Computed values

r²SCAN predicts that the (110) ScCoTe surface (#216) (nonmagnetic calculation) has a VBM depth below vacuum of 3.6 eV.
r²SCAN+rVV10 predicts that the (11-20) ZnCd4Se5 surface (#160) has a VBM depth below vacuum of 6.0 eV.